Compound  Space group  System  Method  Remark  Result
amorphous phase of In-Ga-Zn-O with 1:4:1 cation stoichiometry  -  O atom (bonded to 3 Ga; 2.84 Å from the defect) at an O vacancy (charge 0; the missing O was bonded to 1 In, 2 Ga and 1 Zn; nearest metals Ga at 1.5 Å, Zn at 1.7 Å, Ga at 2.3 Å, In at 2.3 Å and Ga at 3.5 Å)  DFT (r2SCAN)  not checked against measurements; a learned potential made the glass; with the core hole its sign may differ  initial-state O 1s core-level binding energy shift relative to the O average in the defect-free film 0.38 eV; initial-state ΔBE(O 1s) vs. the same atom without the defect 0.30 eV
MgO  Fm-3m  interstitial H, net spin 1 μB at charge 0 and 0 μB at charge -1  DFT (r2SCAN)  one charge is never the lowest (negative U); such barriers missed their lab check, and real ones can be far lower  height of the crossing point above the initial-state minimum in the configuration coordinate diagram, electron capture at q = 0 0.01 eV; Marcus barrier height for electron trapping at the defect with charge 0 0.02 eV; height of the crossing point above the initial-state minimum in the configuration coordinate diagram, hole capture at q = -1 0.68 eV; activation barrier for capture of a hole at charge -1, Marcus model 0.39 eV
gas-phase protolysis YCp3 + N2H4 → Y(NH2NH)Cp2 + CpH  -  -  ωB97X-D3(BJ)  -  distance between the Y and C atoms of the reacting bond in the first reactant 2.64 angstrom; Y–C Mayer bond order in the first reactant (reacting bond) 1.49; first reactant's Hirshfeld charge on yttrium 0.56 e; H–N bond length (reacting bond, second reactant) 1.02 angstrom; H–N Mayer bond order in the second reactant (reacting bond) 0.99
non-crystalline Ga-Zn oxide of metal composition Ga:Zn = 1:1  -  Ga atom (bonded to 4 O; 2.96 Å from the defect) at interstitial H (charge -1; as a hydroxyl; nearest metals Zn at 2.6 Å, Ga at 2.6 Å, Zn at 2.7 Å, Zn at 2.8 Å and Ga at 2.9 Å)  DFT (r2SCAN)  not checked against measurements; a learned potential made the glass; metals trap two of the electrons; without the cell's charged background, about 0.2 eV higher per unit of positive charge; with the core hole its sign may differ  initial-state Ga 1s core-level binding energy shift relative to the Ga average in the defect-free film -0.39 eV; initial-state ΔBE(Ga 1s) vs. the same atom without the defect 0.01 eV
aqueous-phase conversion of [Au(C2H8N2)(H2O)2]³⁺ to [Au(C2H8N2)2]³⁺ by uptake of neutral C2H8N2 and loss of 2 H2O  -  ligand, in any protonation state: ethylenediamine  PBE0-D3(BJ)/SMD//B3LYP-D4 with 12 explicit outer waters  the same calculation in ωB97M-V/SMD missed its lab check; the method's mean absolute error on like measurements is 3.3 log units; a structure keeps a stray imaginary mode  common logarithm of the equilibrium binding constant at 25 °C 28.3
non-crystalline In-Ga oxide of metal composition In:Ga = 3:1  -  O atom (bonded to 4 In; 3.66 Å from the defect) at interstitial H (charge +1; as a hydroxyl; nearest metals In at 2.4 Å, In at 2.4 Å, In at 2.8 Å, In at 2.9 Å and In at 2.9 Å)  HSE06 on r2SCAN geometries  such values missed their lab check; a learned potential made the glass; the sign means little, as η is near 1  ¹⁷O quadrupolar coupling constant C_Q -1.81 MHz
amorphous InGaZnO4 surface carrying 6.9 × 10¹⁴ OH/cm²  -  band of the O-H stretch of hydrogen-bonded OH bonded to Ga and In (one mode per cell) at the reacting site after the step O-H* + HfCl4 → O-HfCl3* + HCl, 1.2 nm² per periodic cell  DFT-PBEsol  one small patch, and a learned potential made the glass; the product may have lower forms  average bond length for the stretching mode 1.010 angstrom
amorphous phase of In-Ga-Zn-O with 2:1:2 cation stoichiometry  -  In atom (with a share of the trapped electrons; neighbours O at 2.15, 2.18, 2.26, 2.28 and 2.41 Å; nearest metal In at 2.98 Å; 2.29 Å from the defect) at an O vacancy holding one H (charge -1; as H on metal; the missing O was bonded to 3 In and 1 Zn; nearest metals In at 1.8 Å, In at 2.2 Å, Zn at 2.2 Å, In at 2.3 Å and Zn at 3.7 Å)  LAK on r2SCAN geometries  such values missed their lab check, which had only other elements; a learned potential made the glass; it may ionize in a larger cell; metals trap two of the electrons, and in HSE06 such forms are almost never as stable as charge +1  ¹¹⁵In quadrupolar coupling constant C_Q 188 MHz; quadrupolar asymmetry parameter ηQ 0.27
hydroxylated α-quartz SiO2(10-10) with 7.6 vicinal Si–OH per nm²  -  band of the O-H stretch of hydrogen-bonded OH bonded to Hf and Si (the higher in wavenumber of 2 such; one mode per cell) at the reacting site after the step O-H* + HfCl4 → O-HfCl3* + HCl, 1.3 nm² per periodic cell  rev-vdW-DF2  the product may have lower forms  average bond length for the stretching mode 0.984 angstrom
zirconium at the Σ13 (431)[-111] symmetric tilt boundary of body-centered cubic Mo  -  one solute per 1.01 nm² of boundary area  DFT (r2SCAN)  only its sign was checked against measurements  change in Griffith work of interfacial separation per solute atom (Rice-Wang, negative if embrittling), solute kept at the site where cleavage finds it -0.08 eV; ΔW_sep per unit area, no solute redistribution after cleavage -0.01 J m-2
ordered Hf0.5Zr0.5O2  Pc  chromium replacing hafnium (Cr_{Hf}), N↑ − N↓ equivalent to 3 μB at q = -1 and 4 μB at q = -2  DFT (r2SCAN)  the host also self-traps holes; such values missed their lab check  photoluminescence linewidth at 0 K for recombination of a valence-band hole with the defect in charge state -2 0.55 eV
Si(111) slab with every first-layer Si singly terminated by H  -  surface Si atom (bonded to 3 Si, and to Si of the adsorbate; level with the adsorbate-free surface's top heavy atom) beside reacted SiH2 (turned into SiH3 (with H from the slab, on Si)), areal coverage of 0.87 per square nanometer  HSE06 ΔSCF on r2SCAN+rVV10 geometries  its lab check passed, but had no case like this; other products may be lower  Si 2p3/2 binding energy (referenced to the vacuum level of the adsorbate-free surface, calibrated to one measured line) 104.07 eV; XPS chemical shift of Si 2p3/2 from the substrate component 0.01 eV